{"compound": "Si–O bond cleavage in SiF3-OPO(OH)2 (a cluster model of phosphosilicate glass) by HF2⁻ in aqueous solution", "system": "3 additional explicit water molecules, 1 M etchant, associative mechanism", "method": "LC-ωPBE-D3(BJ)/SMD//B3LYP-D4", "remark": "this method missed its lab check", "Gibbs free energy of the reactant complex relative to the separated reactants at 25 °C [kJ/mol]": -18.0}
{"compound": "aqueous cleavage of the Si-O bond of Si(OH)3-OGe(OH)3 (a cluster model of SiGe's oxide) by HO2⁻ (keeping its O-O bond)", "system": "3 additional explicit water molecules, 1 M etchant, associative mechanism", "method": "LC-ωPBE-D3(BJ)/SMD//B3LYP-D4", "remark": "this method missed its lab check", "Gibbs free energy of the reactant complex relative to the separated reactants at 25 °C [kJ/mol]": -14.8, "ΔG_TS1 relative to the sum of the isolated reactants (Si–O bond making, T = 25 °C) [kJ/mol]": 23.1, "Gibbs free energy change for forming the intermediate adduct from the separated reactants at 25 °C [kJ/mol]": 5.2, "ΔG‡(TS2) with respect to the separated reactants for Si–O bond scission at 25 °C [kJ/mol]": 42.7, "ΔGPC relative to isolated reactants (T = 25 °C) [kJ/mol]": 0.5}
{"compound": "hydrolytic Si–O scission aided by NH3(aq) in the Si(CH3)2(OH)-OSi(OH)3 cluster representing a low-k SiCOH dielectric", "system": "3 additional explicit water molecules, 1 M etchant, associative mechanism", "method": "ωB97M-V/C-PCM//B3LYP-D4", "remark": "this method missed its lab check", "Gibbs free energy of the reactant complex relative to the separated reactants at 25 °C [kJ/mol]": 10.6, "Gibbs free energy change for forming the intermediate adduct from the separated reactants at 25 °C [kJ/mol]": 70.7, "ΔG‡(TS2) with respect to the separated reactants for Si–O bond scission at 25 °C [kJ/mol]": 92.7, "ΔGPC relative to isolated reactants (T = 25 °C) [kJ/mol]": 34.4}
{"compound": "InF2(H2O)-NHIn(OH)2(H2O) + H2O2(aq) In-N bond-cleavage step without O-O scission, on a cluster model of InN", "system": "plus 3 explicit H2O, etchant conc. 1 M, route beginning with attachment of the incoming group to the metal", "method": "PBE0-D3(BJ)/SMD//B3LYP-D4", "remark": "this method missed its lab check; includes the metal's uptake of water; the metal may hold too few waters; forms with a further bridge, which can be much lower, were left out", "Gibbs free energy of the reactant complex relative to the separated reactants at 25 °C [kJ/mol]": -38.3, "ΔG_TS1 relative to the sum of the isolated reactants (In–O bond making, T = 25 °C) [kJ/mol]": -15.5, "relative Gibbs energy ΔG of the intermediate (bond uncleaved, incoming non-water group bound to the metal, 25 °C, separated reactants as zero) [kJ/mol]": -34.8, "G_rel of the second TS (In–N bond rupture with 2 H transfers, 25 °C, isolated reactants = 0) [kJ/mol]": 26.8, "ΔGPC relative to isolated reactants (T = 25 °C) [kJ/mol]": -45.4}
{"compound": "reaction in which OH⁻, accompanied by N(CH3)4⁺, splits the Si–N bond of the silicon nitride model fragment Si(NHSiH3)(OH)2-NHSiH3 in an aqueous medium", "system": "3 more waters included explicitly, 1 mol dm⁻³ etchant with its components already associated, proceeds associatively", "method": "PBE0-D3(BJ)/SMD//B3LYP-D4", "remark": "this method missed its lab check", "Gibbs free energy of the reactant complex relative to the separated reactants at 25 °C [kJ/mol]": -20.4, "ΔG_TS1 relative to the sum of the isolated reactants (Si–O bond making, T = 25 °C) [kJ/mol]": 40.2, "free-energy difference at 25 °C (first intermediate, an adduct, minus separated reactants) [kJ/mol]": 13.4, "ΔG of TS2 vs. separated reactants (H transfer, 25 °C) [kJ/mol]": 39.4, "ΔG(separated reactants → adduct Int2) at 25 °C [kJ/mol]": 35.1, "ΔGPC relative to isolated reactants (T = 25 °C) [kJ/mol]": -38.2}
{"compound": "breaking of the Sc-O bond in a cluster model of Sc2O3, Sc(OH)2(H2O)-OSc(OH)2(H2O), by aqueous H2O2 along a pathway that preserves the latter's O-O bond", "system": "plus 3 explicit H2O, etchant conc. 1 M, route beginning with attachment of the incoming group to the metal", "method": "ωB97M-V/C-PCM//B3LYP-D4", "remark": "this method missed its lab check; includes the metal's uptake of water; the metal may hold too few waters; forms with a further bridge, which can be much lower, were left out", "Gibbs free energy of the reactant complex relative to the separated reactants at 25 °C [kJ/mol]": -92.0, "ΔG_TS1 relative to the sum of the isolated reactants (Sc–O bond making, T = 25 °C) [kJ/mol]": -83.2, "ΔG for forming the first intermediate, with the bond unbroken and a new non-water ligand on the metal, from the separate reactants at 25 °C [kJ/mol]": -100.5, "G_rel of intermediate 2 after coordination of a new non-water ligand to the metal and before bond cleavage (25 °C, reference: separated reactants) [kJ/mol]": -110.5, "Gibbs energy ΔG of the Sc–O bond-breaking transition state TS3 at 25 °C referenced to infinitely separated reactants [kJ/mol]": -72.3, "ΔGPC relative to isolated reactants (T = 25 °C) [kJ/mol]": -85.8}
{"compound": "oxidation of the Ge–Ge bond in the germanium cluster model GeH2(OH)–GeH3 by ClO⁻ in aqueous solution", "system": "with 3 extra water molecules treated explicitly, 1 mol L⁻¹ etchant, oxidation via a multistep mechanism", "method": "ωB97M-V/C-PCM//B3LYP-D4", "remark": "this method missed its lab check", "Gibbs free energy of the reactant complex relative to the separated reactants at 25 °C [kJ/mol]": 25.8, "Gibbs free energy change for forming the intermediate adduct from the separated reactants at 25 °C [kJ/mol]": 26.4, "Gibbs energy of the second transition state relative to the separated reactants (Ge-O forms, Ge-Ge breaks and O-Cl breaks, 25 °C) [kJ/mol]": 83.3, "ΔGPC relative to isolated reactants (T = 25 °C) [kJ/mol]": -335.1}
{"compound": "Ti-O bond-breaking step in wet etching of TiO2 (modeled by the Ti(OH)3-OTi(OH)3 cluster) by liquid water", "system": "extra explicit H2O: 2, medium: pure water, reaction: hydrolysis", "method": "PBE0-D3(BJ)/SMD//B3LYP-D4", "remark": "this method missed its lab check; includes the metal's uptake of water; the metal may hold too few waters; forms with a further bridge, which can be much lower, were left out", "Gibbs free energy of the reactant complex relative to the separated reactants at 25 °C [kJ/mol]": 11.5, "relative Gibbs free energy of the Ti–O cleavage TS at 25 °C (separated reactants = 0) [kJ/mol]": 52.0, "ΔGPC relative to isolated reactants (T = 25 °C) [kJ/mol]": 40.1}
{"compound": "the aqueous cleavage of the Si-N bond of Si(NH2)2(OH)-NHSiH3 (a cluster model of silicon nitride) by HF2⁻", "system": "no further explicit waters, etchant at 1 mol/L, associative path", "method": "ωB97M-V/SMD//B3LYP-D4", "remark": "this method missed its lab check; with so few waters the separated reactants lie too high, so the etchant seems too reactive", "Gibbs free energy of the reactant complex relative to the separated reactants at 25 °C [kJ/mol]": 6.6, "ΔG_TS1 relative to the sum of the isolated reactants (Si–F bond making, T = 25 °C) [kJ/mol]": 58.8, "free-energy difference at 25 °C (first intermediate, an adduct, minus separated reactants) [kJ/mol]": -16.6, "ΔG of TS2 vs. separated reactants (H transfer, 25 °C) [kJ/mol]": 53.5, "ΔG(separated reactants → adduct Int2) at 25 °C [kJ/mol]": 14.7, "ΔGPC relative to isolated reactants (T = 25 °C) [kJ/mol]": -38.9}
{"compound": "cleavage of the Si–O bond by aqueous OH⁻ in the SiF3-OSiH3 cluster model of SiO2", "system": "4 additional explicit water molecules, 1 M etchant, associative mechanism", "method": "DLPNO-CCSD(T)/CBS//B3LYP-D4 plus ωB97M-V/SMD solvation", "remark": "this method missed its lab check", "Gibbs free energy of the reactant complex relative to the separated reactants at 25 °C [kJ/mol]": 36.2, "free-energy difference at 25 °C (first intermediate, an adduct, minus separated reactants) [kJ/mol]": -73.3, "ΔG‡(TS2) with respect to the separated reactants for Si–O bond formation at 25 °C [kJ/mol]": -39.3, "ΔG(separated reactants → adduct Int2) at 25 °C [kJ/mol]": -39.8, "G_rel of the 3rd intermediate (adduct, T = 25 °C, zero at isolated reactants) [kJ/mol]": 3.7, "G(INT4, adduct) − G(separated reactants) at 25 °C [kJ/mol]": -19.8}